When the (100) surface of FrNa2AsS4 [I-42m] (10.8 Å thick) is calculated with r2SCAN, the electron affinity is 3.26 eV.

We ran PBEsol on Cs2TlMnCl6 [Fm-3m] and found that its density of states within about 0.2 eV of the Fermi level is 0.228 states/eV per atom, its spin polarisation near the Fermi level is 100 %, its shear modulus (Hill average) is 9.37 GPa, its Young's modulus (Hill average) is 24.89 GPa, its elastic constant C11 is 44.62 GPa and its elastic constant C12 is 14.01 GPa.